Ga4CdSb4Se [R3m, rhombohedral] by r2SCAN → shear modulus 30 GPa, Young's modulus 76 GPa